Computed values

crystal, case, theory, remark, result
a Si dangling bond (backed by three Si) near the interface of HfSiO4 on Si(001), "0.5 Å into the Si from interface 2, the lower (001) face of Si against HfSiO4, total charge 0, reaction: Si-F + H2O → Si-OH + HF", HISS, one path at one site in one model; an end point may not be fully relaxed; not checked against measurements, barrier for the forward reaction 0.63 eV; reverse reaction barrier 0.67 eV; reaction energy (negative = exothermic) -0.04 eV
the reaction Ru(CH2CHCHCH2)(PhEt)* → Ru(cyclo[C(CHCH3)CHCHCHCHCH])(CH2CHCHCH2)* + H* on Ru(0001) precovered with 7.5 CO per nm², "1.59 nm² cell, PhEt: ethylbenzene", harmonic transition-state theory on optB88-vdW//rev-vdW-DF2, "the same calculation in rev-vdW-DF2 missed its lab check on clean surfaces' barriers; an adsorbate's ring lies on the surface, and has nearly left its metal; an adsorbed state may be short-lived; may be too fast, as any rise to the separated fragments isn't counted", log10 of the forward rate coefficient in s⁻¹ at 200 °C 6.4; log10 of the forward rate coefficient in s⁻¹ at 300 °C 7.6; log10 of the forward rate coefficient in s⁻¹ at 400 °C 8.5